Calculated properties

Task: estimate the r2SCAN meta-GGA result for GaMgY [No. 189].
Answer: field gradient Vzz (Y) 6.26 ×10²¹ V/m², field gradient's asymmetry (Y) 0.89, field gradient Vzz (Mg) -0.33 ×10²¹ V/m², field gradient's asymmetry (Mg) 0.86, quadrupole coupling size (Mg) 1.60 MHz and highest NQR line (Mg) 0.432 MHz

Q: What does r²SCAN+rVV10 give for GaN<sub>5</sub>O<sub>14</sub> [No. 5]?
A: The field gradient Vzz (Ga) is -2.72 ×10²¹ V/m², the field gradient's asymmetry (Ga) is 0.04, the quadrupole coupling size (Ga) is 11.3 MHz and the highest NQR line (Ga) is 5.63 MHz.